Calculated properties

At the DFT-HSE06 level, Ca2In6Cd (space group P-3m1) shows a mean atomic volume of 27 Å³/atom.
At the r2SCAN+rVV10 level, Ti6CuGa2 (space group P-62m) shows a heat of formation of -0.3 eV atom⁻¹.